Computed values

Task: estimate the GGA-PBEsol result for AlInPSb (space group Pmm2, orthorhombic) (+2.4% uniaxial strain along [001]).
Answer: a-axis lattice constant 4.173 Å, b lattice parameter 4.240 Å, lattice parameter c 6.148 Å, theoretical density 4.497 g/cm³, mean nearest-neighbour (NN) spacing 2.528 Å and minimum first-shell distance around Al 2.441 Å

Q: What does rSCAN give for AgCo (space group P3m1, trigonal) (spins ferromagnetic)?
A: The calculated electronic band gap is 0.0 eV.

Task: estimate the r²SCAN result for InScAl₂N₄ (space group P2/m, monoclinic) (+1.6% uniaxial strain along [001]).
Answer: maximum first-shell bond length around aluminum 2.104 Å and average strain perpendicular to the loading direction -0.331 %

Task: estimate the r²SCAN result for Pt2ZnSe3 (space group P-3m1) (remark: doubtful: it includes the strain energy of another functional's geometry).
Answer: E_f -0.4 eV/atom

Q: What does MACE-MPA-0 (machine-learned potential) give for Al₃In₂CuO₈ (space group Cm, monoclinic) (+1.6% biaxial strain in the (001) plane)?
A: The atomic volume is 12 Å3/atom.

Task: estimate the rigid-ion Morse (force field) result for Ti₂CaBaO₆ (space group I4̄2m, tetragonal) (remark: doubtful).
Answer: lowest optical-branch frequency at the BZ center (negative for an imaginary mode) 45.10 cm-1

Q: What does RPBE give for IrRu (space group P6̄m2, hexagonal) (-3% biaxial strain in the (0001) plane)?
A: The calculated electronic band gap is 0.0 eV.

Task: estimate the BLYP result for Hf₃Si₃N₈ (space group P6̄, hexagonal).
Answer: m_e* 0.45 mₑ

Task: estimate the r²SCAN result for ordered Mg₀.₅Zn₀.₅Br₂ (space group Cmmm, orthorhombic).
Answer: calculated lowest direct band-gap energy E_dir 2.754 eV

Task: estimate the r2SCAN+rVV10 result for GaAg₃O₃ (space group R32, rhombohedral) (remark: doubtful: the average over energy may be far from the value at the Fermi level itself, and can even change the other way).
Answer: DOS within ~0.2 eV of E_F 0.488 states/eV per atom

Q: What does MACE-MPA-0 (machine-learned potential) give for ordered Sn₀.₅Si₀.₅C (space group P4̄m2, tetragonal) (+2.4% biaxial strain in the (001) plane)?
A: The strain energy per atom is 10.14 meV/atom and the average in-plane stress (σ_xx + σ_yy)/2 (tensile > 0) is 5.013 GPa.

Q: What does LDA give for ordered TiS₁.₅Se₀.₅ (space group P3m1, trigonal)?
A: The E_f is -1.4 eV/atom.

Q: What does LDA give for GaBNAs (space group R3m)?
A: The lowest optical-branch frequency at the BZ center (negative for an imaginary mode) is 130.8 cm-1.

Task: estimate the r²SCAN result for cinnabar-type HgSe (remark: doubtful).
Answer: a-axis lattice constant 4.414 Å and mean bond length between the Se site and its 4 nearest neighbours 2.892 Å

Task: estimate the PW91 result for ordered W₀.₅Mo₀.₅O₃ (space group P2₁, monoclinic) (-2.25% uniaxial strain along [010], other dimensions held).
Answer: harmonic mean of the directional hole effective masses 1.710 mₑ

Task: estimate the r²SCAN result for V₂W₂Ge₃Si₅ (space group Pm, monoclinic).
Answer: atomic volume 14 Å3/atom

Q: What does PBE+D3(BJ) give for SnTaSe₄ (space group P6̄m2, hexagonal)?
A: The theoretical density is 7.484 g/cm³, the mean nearest-neighbour (NN) spacing is 2.675 Å, the a-axis lattice constant is 3.581 Å, the lattice parameter c is 12.30 Å and the mean bond length between the Ta site and its 6 nearest neighbours is 2.629 Å.

Q: What does GGA-PBEsol give for LuLaO₃ (space group P3m1, trigonal)?
A: The m_e* is 1.07 mₑ.

Q: What does GGA-PBE give for Al₃GaAsSb₃ (space group R3m, rhombohedral)?
A: The E_f is -0.2 eV/atom.

Q: What does GGA-PBE give for PbAgCa₂ (space group Amm2, orthorhombic) (on the lattice of Ca2AgSn)?
A: The DOS within ~0.2 eV of E_F is 0.578 states/eV per atom and the average Fermi velocity is 4.245 10⁵ m/s.

Task: estimate the PET-OMat-S (machine-learned potential) result for YBiSbO4Br (space group I4/mmm) (-0.75% biaxial strain in the (001) plane).
Answer: atomic volume 17 Å3/atom

Q: What does GFN1-xTB (tight binding) give for ordered Ge₀.₂Si₀.₈C (space group R3m, rhombohedral)?
A: The m_e* is 0.48 mₑ.

Task: estimate the non-SCC DFTB+LJ (tight binding) result for h-BN (space group P63/mmc) (-2.25% biaxial strain in the (0001) plane, other dimensions held) (remark: doubtful).
Answer: harmonic mean of the directional hole effective masses 0.868 mₑ

Task: estimate the GGA-PBE result for ordered In₀.₅Sc₀.₅N (space group P4/mmm, tetragonal).
Answer: E_f -0.7 eV/atom